Simulation summary

| compound | space group | case | lab value | theory | remark | result |
|---|---|---|---|---|---|---|
| BiScSb₂Se₂Te₄ | Pm, no. 6 | - | - | SevenNet-0 (machine-learned potential) | - | formation energy -0.51 eV per atom |
| GeCSi4 | P-1 | - | - | DFT-PBEsol | doubtful | hole mass (harmonic mean over directions) 0.285 m_e |
| CoAl | R-3m | (10-10) surface, 5.4 Å film | - | DFT-PBEsol | - | density of states within about 0.2 eV of the Fermi level 0.911 states/eV per atom; spin polarisation near the Fermi level -27.75 %; largest spin moment on one atom 1.358 μB |
| omeiite (OsAs₂) | Pnnm, no. 58 | - | band gap = 0.9 eV (C18) | DFT (LDA) | - | calculated widest gap near the Fermi level 0.620 eV; calculated gap between filled and empty levels 0.620 eV |
| (110) β-GaN surface | - | 9.7-Å-thick slab | GaN (P63mc): ionisation energy = 7.5 eV (p-type; sum of electron affinity and band gap) | DFT-PBE | - | ionization potential 5.75 eV |
| ordered In₀.₇₅Al₀.₂₅N | P3m1, no. 156 | - | - | DFT-PBEsol | - | lattice constant a 3.419 Å; lattice constant c 11.17 Å; density 6.276 g/cm³; mean distance to the nearest neighbour 2.048 Å; shortest distance between two atoms 1.871 Å |
| (112̄0) CoFe surface | R3̄m, no. 166 | 6.2-Å-thick slab | - | EAM (force field) | - | surface energy 2.02 J/m² |
| (101̄0) 4H-SiC surface | - | H-capped slab of thickness 5.4 Å | - | DFT-r2SCAN | - | ionization potential 5.30 eV |
| TaSi₃Ge₄ | P4̄3m, no. 215 | - | - | DFT-r2SCAN | doubtful | density of states within about 0.4 eV of the Fermi level 0.364 states/eV per atom |
| (001) PdTe₂ surface | Pa3̄, no. 205 | 6.8-Å-thick slab | - | DFT-PBE | - | surface energy 0.18 J/m² |
| NaBiHf2O6 | Amm2 | - | - | DFT-PBE | - | calculated band gap 3.29 eV |
| ordered In₀.₅Ga₀.₅Te | - | ultrathin sheet | - | DFT-r2SCAN | - | calculated band gap 1.69 eV |
| MgMo₄Al | C2/m, no. 12 | Mo(Mg)[0] defect, 36-atom cell, μi = μi(pure element) | - | DFT-PBEsol | - | formation energy -0.69 eV |
| (010) SrGa₂Al₂ surface | C2/m, no. 12 | 8.8-Å-thick slab | - | DFT-PBEsol | doubtful | density of states within about 0.2 eV of the Fermi level 0.440 states/eV per atom |
| ordered WTe₁.₅S₀.₅ | Cm, no. 8 | ultrathin sheet, 1 monolayer | - | HSE06@PBE | - | ionization potential 4.84 eV |
| HfTiSe₂Te₂ | P3m1, no. 156 | Te(Se)[0] defect (next to 3 Ti), 24-atom supercell | - | r2SCAN+D3(BJ) | - | density of states within about 0.4 eV of the Fermi level 0.244 states/eV per atom |
| (110) FeCoNi₂ surface | P4mm, no. 99 | 5.2-Å-thick slab | - | DFT-PBEsol | - | net magnetic moment 1.46 μB per atom |
| SiP | - | Si(P)[0] defect (site 1 of 3) in a sheet, 36-atom supercell | - | SCAN | doubtful | electron affinity 4.93 eV |
| (111) L12 Fe₃Ge surface | - | 6.3-Å-thick slab | - | DFT-r2SCAN | doubtful | density of states within about 0.2 eV of the Fermi level 1.029 states/eV per atom; spin polarisation near the Fermi level -42.26 % |
| (100) marcasite-type FeSe₂ surface | Pnnm, no. 58 | 21.2-Å-thick slab | - | DFT (LDA) | doubtful: it includes the strain energy of another functional's geometry | surface energy 1.91 J/m² |
| Ga₂AlBi₃ | I4̄m2, no. 119 | - | - | MACE-MPA-0 (machine-learned potential) | - | lowest optical phonon at the zone centre (negative if imaginary) 45.67 cm⁻¹ |
| MnS | Fm3̄m, no. 225 | - | - | LDA (VWN) | not the ground state | net magnetic moment 2.00 μB per atom |
| ordered Hf₀.₅Zr₀.₅N | I4₁/amd, no. 141 | - | - | DFT-PBEsol | - | density of states within about 0.2 eV of the Fermi level 0.310 states/eV per atom |
| MoP | P63/mmc | - | - | DFT-PBE | - | density of states within about 0.2 eV of the Fermi level 0.417 states/eV per atom; mean Fermi velocity 6.116 10⁵ m/s |
| (100) KNa₂AsO₄ surface | I4̄2m, no. 121 | 5.7-Å-thick slab | - | DFT-r2SCAN | - | surface energy 0.54 J/m² |
| AgSe | F4̄3m, no. 216 | Li(Ag) defect, 1/16 substitution | - | DFT-PBEsol | doubtful: it includes the strain energy of another functional's geometry | substitution energy -1.35 eV |
| (101̄0) Mg₂Sc surface | P6₃/mmc, no. 194 | 8.3-Å-thick slab | - | DFT-r2SCAN | - | mean distance to the nearest neighbour 3.159 Å; distance between the film's outermost nuclei 6.320 Å; shortest distance between two atoms 3.113 Å |
| Ga₂AlN₃ | P3m1, no. 156 | C(N) defect (site 5 of 6), dopant: C, 16.7% | - | DFT-PBE | - | calculated gap between filled and empty levels 0.000 eV |
| Nb₂WMoS₈ | Pmm2, no. 25 | Ta(Nb) defect (site 2 of 2), 1/4 substitution | - | r2SCAN+rVV10 | - | lattice constant a 3.261 Å; lattice constant b 12.12 Å; lattice constant c 5.650 Å; mean distance from the doped site to its 6 nearest neighbours 2.447 Å; change in volume per atom 0.223 % |
| Fe₂AsCl | P4mm, no. 99 | ultrathin sheet, 2-layer-thick film | - | PBE+D3(BJ) | - | density of states within about 0.2 eV of the Fermi level 0.449 states/eV per atom; spin polarisation near the Fermi level 40.10 %; largest spin moment on one atom 2.338 μB |
| (101̄0) Hf₃As₂S₃ surface | P6̄2m, no. 189 | 18.5-Å-thick slab | - | DFT-PBE | doubtful: it includes the strain energy of another functional's geometry | surface energy 1.38 J/m² |
| ordered Hf₀.₅Zr₀.₅O₂ | Pmn2₁, no. 31 | Sc(Zr) defect, 1/4 substitution | - | DFT-PBE | doubtful | net spin moment of the cell 0.000 μB; largest spin moment on one atom 0.000 μB |